{"compound": "α-cristobalite SiO2(101) with 2.4 OSiMe3 and 2.4 OH per nm²", "system": "recoil ejection of CH3 from the surface, kick along the outward normal to the group CH3 as a whole, which has 1 C-Si bond to the surface and whose C lies 1.00 Å below the highest atom, 1.63 nm² cell at 0 K, one trajectory after a recoil of 5.055 eV", "method": "r2SCAN molecular dynamics", "magnetic moment within the CH3's atomic spheres (at 108.26 fs) [μB]": 0.45}
{"compound": "gas-phase reaction Mo(OEt)6 → Mo(OH)(OEt)5 + C2H4", "method": "PBE0-D3(BJ)", "magnitude of the transition state's imaginary frequency [cm-1]": 1403, "C-H distance in the transition state (breaking bond) [Å]": 1.269, "O-C distance in the transition state (breaking bond) [Å]": 2.106, "O-H distance in the transition state (forming bond) [Å]": 1.450}
{"compound": "Ti at the Mo(110)/β-Si3N4(0001) coincidence interface", "system": "most stable site, one solute atom per 1.05 nm², matched at 15:2 surface cells, rotated by 19.5°, Si3N4 strained by 3.6% and 1.5%", "method": "DFT-r2SCAN", "remark": "an idealized interface, with no sites tried inside the Si3N4", "shortest Ti-N distance from the solute [Å]": 2.05, "shortest Ti-Si distance from the solute [Å]": 2.58, "shortest Ti-Mo distance from the solute [Å]": 2.70, "Bader charge of the Ti solute [e]": 1.46, "Voronoi volume of the Ti solute [Å³]": 13.9}
{"compound": "SiHCH3(a) → CH3(a) + SiH(a) on the molybdenum (110) surface", "method": "harmonic transition-state theory on rev-vdW-DF2", "remark": "this method missed its lab check on barriers", "log10 of the forward rate constant in s⁻¹ (200 °C)": 1.1, "log10 of the forward rate constant in s⁻¹ (300 °C)": 3.0, "log10 of the forward rate constant in s⁻¹ (400 °C)": 4.4, "log10 of the backward rate constant in s⁻¹ (300 °C, per site at unit coverages)": 3.2}